PBEsol predicts that a neutral Zr monovacancy (VZr) in K2ZrTaO6 (Fm-3m) (40-atom cell, from the pure elements) has an E_form of 17.81 eV.
GW (G0W0@HSE06) gives CdSiSbAs (I212121) a calculated energy gap of 0.96 eV.